Calculations on IrRu3 (Cmmm) with r2SCAN yield an electron-phonon resistivity at 300 K of 7.7 μΩ cm.
Calculations on MoTi<sub>3</sub> (Immm) (in the V<sub>3</sub>Mo lattice) with PBEsol yield an electron-phonon resistivity at 300 K of 32.9 μΩ cm.
With r2SCAN, we obtain for Zn<sub>5</sub>TiSb (P4/mmm) an electron-phonon resistivity at 300 K of 28.3 μΩ cm.
Calculations on hexagonal close-packed titanium with PBEsol (remark: doubtful) yield an electron-phonon resistivity at 300 K of 54.8 μΩ cm. Experimentally, it has a resistivity of 42 μΩ cm (α hcp).
Calculations on ZnBaSi (P6<sub>3</sub>/mmc) with PBEsol yield an electron-phonon resistivity at 300 K of 68.8 μΩ cm.
Calculations on La<sub>2</sub>Mg<sub>3</sub>Ca (P4/mmm) (in the SrMg<sub>3</sub>La<sub>2</sub> lattice) with PBEsol yield an electron-phonon resistivity at 300 K of 66.4 μΩ cm.
Calculations on ZnRuBaGe<sub>2</sub> (I-4m2) with PBEsol yield an electron-phonon resistivity at 300 K of 44.9 μΩ cm.
Calculations on AgPt<sub>3</sub> (P4/mmm) with r2SCAN yield an electron-phonon resistivity at 300 K of 17.7 μΩ cm.
With r2SCAN, we obtain for Zr<sub>4</sub>CN<sub>3</sub> (I4/mmm) an electron-phonon resistivity at 300 K of 15.3 μΩ cm.
Calculations on AlMoNbW (P4mm) (in the TiNbMoAl lattice) with PBEsol yield an electron-phonon resistivity at 300 K of 74.2 μΩ cm.
With r2SCAN, we obtain for AlPdRh<sub>2</sub> (I4/mmm) an electron-phonon resistivity at 300 K of 51.0 μΩ cm.
Calculations on InVHfC (P-3m1) with r2SCAN yield an electron-phonon resistivity at 300 K of 48.0 μΩ cm.
Calculations on Zr<sub>3</sub>Al (P-6m2) (in the MgZr<sub>3</sub> lattice) with PBEsol (remark: doubtful) yield an electron-phonon resistivity at 300 K of 147.2 μΩ cm. Measurements on unstrained Zr3Al (Pm-3m) find a resistivity of 93 μΩ cm (293 K).
Calculations on MoTaNb<sub>4</sub> (P-3m1) with r2SCAN yield an electron-phonon resistivity at 300 K of 20.7 μΩ cm.
Calculations on SnCu<sub>2</sub>Zr (P6<sub>3</sub>/mmc) with r2SCAN yield an electron-phonon resistivity at 300 K of 26.2 μΩ cm.
With PBEsol, we obtain for Sc3Al (I4/mmm) (on the lattice of Sc3Ga) an electron-phonon resistivity at 300 K of 51.7 μΩ cm.